Chevrel-phase lanthanum molybdenum sulfide, r2SCAN structure by r²SCAN + SOC + Boltzmann transport with a constant relaxation time (remark: the same calculation in r2SCAN missed its lab check on Hall coefficients for a constant mean free path; so anisotropic that a polycrystal's value can lie far from the mean) -> ordinary low-field Hall coefficient RH for B ∥ a at 295 K (negative for electrons) 11.3 ×10⁻¹⁰ m³/C, normal Hall coefficient at 295 K in a weak magnetic field parallel to c (negative for n-type conduction) 43.7 ×10⁻¹⁰ m³/C, 295 K ordinary Hall coeff. (low field, avg. over directions, − for electrons, + for holes) 22.1 ×10⁻¹⁰ m³/C
hexagonal wurtzite AlN containing scandium on 33.3% of cation sites, arranged as whole columns along [0001], stress-free, Al32Sc16N48 cell by r²SCAN+rVV10 -> volume per cation 23.02 Å³, ratio of the c to the a lattice parameter 1.536, u_avg (wurtzite internal parameter) 0.3943
antipolar Pbca phase of HfO2 with 6.25% Ce substitution on the cation sublattice, clamped to the polar phase's (001) plane at -3% biaxial strain, in its own lowest orientation, one quasi-random Hf30Ce2O64 cell by r²SCAN+rVV10 -> average Bader charge of Ce 2.41 e, average Bader charge of Hf 2.73 e, average Bader charge of O -1.35 e
EtCOOH adsorbed on amorphous SiO2 with 4.1 F per nm², coverage 0.69 per nm², intact by r²SCAN+rVV10 (remark: not checked against measurements; one small patch, and a learned potential made the glass; the surface is metastable, as it has a lower form) -> adsorbate binding energy Eb (more negative = stronger binding) -0.73 eV
InGaZnO4 quenched into the amorphous state at 3 K ps⁻¹, Zn atom (bonded to 4 O; 3.79 Å from the defect) at an O vacancy (charge +2; the missing O was bonded to 1 In and 2 Ga; nearest metals Ga at 2.2 Å, In at 2.5 Å, Ga at 2.7 Å, Ga at 3.2 Å and In at 3.7 Å) by LAK on r²SCAN geometries (remark: such values missed their lab check; a learned potential made the glass; includes a lasting rearrangement of the glass) -> nuclear quadrupole coupling constant C_Q of ⁶⁷Zn 9.5 MHz
model structure 3 for the SiO2-on-Si(001) system, added F atom (bonded to 1 Si at 1.62 Å; 2.2 Å into the Si from the interface) at a regular Si-Si bond with added 2 F (charge 0; 0.6 Å into the Si from the interface) in a stack by PBEsol ΔSCF on HSE06 geometries (remark: atoms' shifts narrowly missed their lab check; one small model of the interface; atoms move off their sites) -> Si-VBM-referenced F 1s binding energy Eb with single-line calibration to experiment 685.63 eV
product complex of the gas-phase protolysis Mo(CH2CHCH2)Cp(CO)2 + CH3OH → Mo(CH2CHCH2)(CH3O)(CO)2 + CpH, singlet by r²SCAN-D4//ωB97X-D3(BJ) (remark: not checked against measurements) -> H(298 K) − ΣH(free reactants, 298 K) 110.3 kJ mol⁻¹
bare RuAl(110) with adsorbed AlMe2Cl, coverage 1.00 per nm², intact by r²SCAN+rVV10 (remark: this method missed its lab check; counts from the monomer, though the vapour can be largely dimers; at best metastable, as a reacted form is lower in r2SCAN+rVV10) -> adsorbate binding energy Eb (more negative = stronger binding) -2.22 eV
W/N co-substituted anatase TiO2 with 1 W on the Ti sublattice and 2 N on the O sublattice per 8 f.u., lowest arrangement found, stress-free, space group Cm, the ideal anatase cell's axes a ≤ b by r²SCAN+rVV10 (remark: not checked against measurements; includes local shifts around the defects) -> mean Ti polar displacement ⟨ua⟩ 0.000 Å, site-averaged Ti polar displacement δb 0.009 Å, average polar shift of Ti in the c direction 0.001 Å, point-charge polarization with formal ionic charges 8.3 μC/cm²
an isolated pair of neutral Co and La atoms, lowest electronic state found, head-on collision, by centre-of-mass energy by scalar-relativistic r²SCAN (remark: not checked against measurements) -> distance of closest approach at 300 eV 0.851 Å, distance of closest approach at 1000 eV 0.628 Å, distance of closest approach at 3000 eV 0.4518 Å
monoclinic (P21/c) Hf0.25Zr0.75O2 with uncompensated vacancies on 4.69% of the O sites, stress-free, one quasi-random Zr24Hf8O61 cell by r²SCAN+rVV10 -> cell angle beta 98.9 deg, volume per cation 34.63 Å³
CH2C(C)C(CH)CH2(ads) → CH2C(C)C(C)CH2(ads) + H(ads) on the Ru(10-15) surface by RPBE//rev-vdW-DF2 (remark: not checked against measurements) -> ΔE of reaction with adsorbates at infinite separation -0.38 eV
a-TiO2 with an OH site density of 4.1 sites/nm², reaction [C4H9S]* + Ti(NMe2)4 → NMe2* + [C4H9S]Ti(NMe2)3 (Ti(NMe2)4 = tetrakis(dimethylamido)titanium) at a full inhibitor layer of butanethiol (bound by BuSH + OH* → C4H9S* + H2O; 2.7 per nm²), 1.46 nm² cell, gas at 10 Pa by transition-state theory on r²SCAN+rVV10 (remark: not checked against measurements; in the adsorbed product the ligand only bridges to the surface; one patch of a glass that a learned potential made; with estimated vibrations) -> Arrhenius activation energy for desorption of the gaseous product at 250 °C 1.55 eV, log10 of the prefactor of desorption of the gaseous product in s⁻¹ at 250 °C 23.9, log10 k_des (k_des in s⁻¹) for the gaseous product at 250 °C 9.0
gaseous W(CO)(NH3), name: ammine(carbonyl)tungsten by ωB97M-V//ωB97X-D3(BJ) (remark: not checked against measurements) -> vertical IE 5.90 eV, adiabatic ionisation potential (AIP) 5.86 eV
thermal ALD of WSi2 on Si-terminated tetragonal WSi2(112) using WCl5, SiHCl3 and H2 in sequence, doses: 10 Pa for 2 s then 100 Pa for 10 s then 100 Pa for 10 s, with 5 s purges by a mean-field microkinetic model on RPBE//rev-vdW-DF2 (worse than guessing on published processes) (remark: this model missed its lab check; some by-products' volatility is assumed; saturation is unsure, as dense layers rebuild the surface; etching; that may be false, as this functional puts deposition too far uphill) -> net areal density of Si atoms added per cycle at 400 °C -0.65 atoms/nm², net areal density of W atoms added per cycle at 400 °C -0.32 atoms/nm²
beta-Si3N4 (space group P63/m), Pb on Si's site, charge 0, atom: N with 2 Si at 1.69 Å and 1 Pb at 2.06 Å, 2.1 Å from the defect by r²SCAN ΔSCF (remark: such values missed their lab check) -> N 1s BE shift referenced to the same crystallographic site in the pristine host -0.61 eV, N 1s binding energy minus its site-averaged value in the defect-free lattice -0.51 eV, initial-state contribution to the N 1s core-level shift relative to the same site in the perfect crystal -0.24 eV, screening contribution to the N 1s binding-energy shift with respect to the corresponding site in the pristine crystal -0.37 eV
the reaction Cu(hfac)2* → Cu(CF3C(O)CC(CF3)O)(hfac)* + H* on Al-terminated θ-CuAl2(001) precovered with 3.8 CH3 per nm², 1.83 nm² cell, hfac: hexafluoroacetylacetonate by RPBE//rev-vdW-DF2 (remark: the surface itself rearranges; the search may have missed a lower arrangement of the layer; it binds differently on the clean surface) -> change in transition-state energy from the clean surface, with both energies relative to the gas 2.20 eV
CH3C(CH)N adsorbed on Mo(321) by rev-vdW-DF2 -> minimum bond length from adsorbed-species carbon to surface molybdenum 2.22 Å, minimum bond length from adsorbed-species nitrogen to surface molybdenum 2.11 Å, C-H bond length of the adsorbed species 1.10 Å, length of the longest C-C bond within the adsorbed species 1.50 Å, C-N bond length of the adsorbed species 1.38 Å
CaTiO3 perovskite with 2 Y on Ca sites and 1 calcium vacancy per 8 f.u., lowest arrangement found, stress-free, space group Pm by HSE06 on r²SCAN+rVV10 geometries (remark: not checked against measurements) -> computed E_gap 4.1 eV
single Au atom on freestanding 1H-WSe2 monolayer with an Se divacancy formed by removing the top and bottom Se atoms of one column by r²SCAN+rVV10 (remark: not checked against measurements) -> energy barrier for passing through the monolayer from the landing site 2.31 eV
solution-phase exchange [VO2(OH)2]⁻ + C2H2O4 ⇄ [VO2(C2O4)(H2O)]⁻ + H2O (solvent: water), ligand, in any protonation state: oxalate by PBE0-D3(BJ)/SMD//B3LYP-D4 with no outer waters (remark: not checked against measurements, and ωB97M-V/SMD's mean absolute error on binding constants is 8.1 log units) -> decadic logarithm of Keq at 25 °C 6.9
NF3 adsorption complex on Si0.5Ge0.5(100)-(2x1) at an hydrogen coverage of one atom per dimer atom, coverage 0.82 per nm², intact by RPBE-D3//r²SCAN+rVV10 (remark: not checked against measurements; one random arrangement of the alloy; at best metastable, as a reacted form is lower in r2SCAN+rVV10) -> adsorbate binding energy Eb (more negative = stronger binding) -0.08 eV
amorphous phase of In-Ga-Zn-O with 5:1:3 cation stoichiometry, O atom (neighbours Zn at 2.11 Å (which has 4 O), In at 2.12 Å (5 O), Zn at 2.20 Å (5 O), In at 2.32 Å (5 O); 2.54 Å from the defect) at an O vacancy (charge +2; the missing O was bonded to 3 In; nearest metals In at 2.3 Å, In at 2.6 Å, In at 2.6 Å, Zn at 2.9 Å and In at 2.9 Å) by HSE06 ΔSCF on r²SCAN geometries (remark: not checked against measurements; a learned potential made the glass; without the cell's charged background, about 0.2 eV higher per unit of positive charge) -> ΔEB(O 1s) with respect to the pristine-film O average 0.02 eV
gas-phase dissociation AlMe2(iPr)⁺ → AlMe2 + iPr⁺ by ωB97M-V//ωB97X-D3(BJ) (remark: not checked against measurements) -> 0 K dissociation energy 2.48 eV
gas-phase DEA reaction SiOCl(OH) + e⁻ → SiCl(OH) + O⁻ by r²SCAN-D4//ωB97X-D3(BJ) (remark: not checked against measurements) -> thermochemical threshold Eth(0 K) 4.21 eV
gas-phase dissociation SiF4(py) → SiF4 + pyridine, py: pyridine by PBE0-D3(BJ)//ωB97X-D3(BJ) (remark: not checked against measurements) -> BDE(0 K) 0.40 eV
amorphous-phase SnO2, reaction Sn-O + HF → Sn-F + H-O of one molecule with one Sn-O bond, at one 2.25 Å bond picked as typical, with the attacked Sn bonded to 6 O, and the leaving O to 3 Sn at angles of 106° and 118° to the bond, before the molecule comes by r²SCAN+rVV10 (remark: a learned potential made the glass) -> q_Bader(attacked Sn) 2.53 e, Bader charge of the leaving oxygen -1.28 e
ZnO (zinc oxide), gallium–sodium defect pair (Ga_{Zn}–Na_{Zn}), charge 0, atom: O with 1 Ga at 1.83 Å, 2 Zn at 1.97 to 1.98 Å and 1 Na at 2.21 Å, 1.8 Å from the defect by r2SCAN -> QTAIM atomic charge of O in the ground state -1.30 e, Δq_Bader(O) relative to the pristine bulk -0.03 e
stack of SiO2 on 4H-SiC(11-20), interface 1 by HISS (remark: one small model of the interface; the same calculation in HSE06 missed its lab check) -> valence band offset (VBM of 4H-SiC less that of amorphous SiO2) 2.73 eV, conduction band offset (CBM of amorphous SiO2 less that of 4H-SiC) 2.14 eV
C11b MoSi2 (1 0 -1)/(-3 3 -2) 83° asymmetric grain boundary by r2SCAN -> Vxs/A 0.25 Å, nearest-neighbor Si-Si distance (shortest) 2.35 Å, shortest silicon-molybdenum distance 2.43 Å, nearest-neighbor Mo-Mo distance (shortest) 2.99 Å
gallium zinc oxide (amorphous, 5 Ga per 1 Zn), O atom (bonded to 3 Ga; 3.53 Å from the defect) at interstitial H (charge +1; as a hydroxyl; nearest metals Ga at 2.3 Å, Ga at 2.4 Å, Ga at 2.5 Å, Ga at 2.5 Å and Ga at 3.1 Å) by r2SCAN (remark: such values missed their lab check; a learned potential made the glass) -> C_Q(¹⁷O) -4.95 MHz, quadrupolar asymmetry parameter ηQ 0.85
4H-silicon carbide (space group P6_3mc), boron–carbon defect pair (B_{C}–C_{i}), 4H polytype, charge 0, spin 1/2, on the quasi-cubic site of C, about Cs symmetry, nucleus: Si with 3 C at 1.86 to 1.88 Å and 1 B at 1.90 Å, 2.56 Å from the atom with the most spin by HSE06 (remark: this charge is never the stable one; the isotropic part lacks core polarization) -> isotropic ²⁹Si hyperfine parameter A_iso -147 MHz, silicon-29 dipolar hyperfine coupling constant (A∥ − A_iso)/2 -13.1 MHz